First-principles data

rhombohedral double perovskite Ba2BiTaO6 was studied in GGA-PBE (remark: doubtful: the cell is unstable against strain in DFT), where its stiffness matrix element C11 equals 112.0 GPa, its stiffness matrix element C12 equals 185.8 GPa, its stiffness matrix element C13 equals 85.03 GPa, its stiffness matrix element C33 equals 173.1 GPa and its stiffness matrix element C44 equals -63.15 GPa.

Within MACE-MPA-0 (machine-learned potential), Sr3GeS in P3m1 is found to have a stiffness matrix element C11 of 32.39 GPa, a stiffness matrix element C12 of 33.94 GPa, a stiffness matrix element C13 of 1.36 GPa, a stiffness matrix element C33 of 28.29 GPa and a stiffness matrix element C44 of -40.18 GPa.

Within MACE-MPA-0 (machine-learned potential), FePtNi2 in Fm-3m is found to have a stiffness matrix element C11 of 167.0 GPa, a stiffness matrix element C12 of 213.0 GPa and a stiffness matrix element C44 of 107.0 GPa.

Within r²SCAN, CrFe2Al in Fm-3m, No. 225 (remark: doubtful) is found to have a stiffness matrix element C11 of 103.5 GPa, a stiffness matrix element C12 of 174.7 GPa and a stiffness matrix element C44 of 112.8 GPa.

Within r²SCAN, B2 NiGa in Pm-3m, No. 221 (lattice fixed to that of NiAl) (remark: doubtful) is found to have a stiffness matrix element C11 of 218.7 GPa, a stiffness matrix element C44 of 98.49 GPa and a ν_VRH of 0.371.

Pb2SbI in P4/mmm, No. 123 was studied in PET-MAD-S 1.6 (machine-learned potential), where its stiffness matrix element C11 equals 49.88 GPa, its stiffness matrix element C12 equals 45.87 GPa, its stiffness matrix element C13 equals 12.56 GPa, its stiffness matrix element C33 equals 94.22 GPa and its stiffness matrix element C44 equals 0.13 GPa.

copper antimony diselenide (CuSbSe2) in R3m, No. 160 was studied in PET-OMat-S (machine-learned potential), where its stiffness matrix element C11 equals 22.56 GPa, its stiffness matrix element C12 equals 57.17 GPa, its stiffness matrix element C13 equals 39.35 GPa, its stiffness matrix element C33 equals 71.46 GPa and its stiffness matrix element C44 equals -69.91 GPa.

InBN2 in R-3m, No. 166 was studied in GGA-PBEsol (remark: doubtful: the cell is unstable against strain in DFT), where its stiffness matrix element C11 equals -1400 GPa, its stiffness matrix element C12 equals 1977 GPa, its stiffness matrix element C13 equals 126.7 GPa, its stiffness matrix element C33 equals 503.5 GPa and its stiffness matrix element C44 equals 72.09 GPa.

NaZn4As3 in P4/mmm was studied in PET-OMAD-S (machine-learned potential) (remark: doubtful: the cell is unstable against strain in DFT), where its stiffness matrix element C11 equals 98.24 GPa, its stiffness matrix element C12 equals 10.66 GPa, its stiffness matrix element C13 equals 19.56 GPa, its stiffness matrix element C33 equals 57.70 GPa and its stiffness matrix element C44 equals -6.71 GPa.

Within LDA, yttrium(III) selenide (Y2Se3) in R-3m, No. 166 (lattice fixed to that of La2Se3) is found to have a stiffness matrix element C11 of 51.27 GPa, a stiffness matrix element C12 of 5.99 GPa, a stiffness matrix element C13 of -4.04 GPa, a stiffness matrix element C33 of -0.83 GPa and a stiffness matrix element C44 of 3.25 GPa.

Within MACE-MPA-0 (machine-learned potential), Ba2HgB2O6 in R-3m, No. 166 is found to have a stiffness matrix element C11 of 113.9 GPa, a stiffness matrix element C12 of 135.0 GPa, a stiffness matrix element C13 of 47.79 GPa, a stiffness matrix element C33 of 75.02 GPa and a stiffness matrix element C44 of -4.34 GPa.

Within SevenNet-l3i5 (machine-learned potential), silver (Ag) in Im-3m, No. 229 is found to have a stiffness matrix element C11 of 78.25 GPa, a stiffness matrix element C12 of 89.56 GPa and a stiffness matrix element C44 of 43.86 GPa.